crystal; symmetry; case; method; result
trigonal In₄AsSb₃; P3m1; -; GGA-PBEsol; density of states within about 0.2 eV of the Fermi energy 0.040 states/eV per atom
tetragonal NbZrSrBaO₆; P4mm; +2.4% biaxial strain in the (100) plane; GGA-PBE; calculated band gap 0.00 eV